First-principles data

With HSE06, we obtain for TiGe3O8 (space group C222) (remark: doubtful: it includes the strain energy of another functional's geometry) an energy relative to the composition-weighted average of TiO2 and GeO2 in their I41/amd forms of 17.25 meV per atom.